First-principles data

formula & symmetry & system & method & remark & N(E) within ~0.2 eV of EF [states/eV per atom] \\
\hline
In3AlP4 & R-3m & at 6 GPa & BEEF-vdW & doubtful: the k-mesh, or the interpolation on it, may be too coarse & 0.453 \\
Al4CoCu2 & P4/mmm, tetragonal & - & PBEsol+SOC & - & 0.413 \\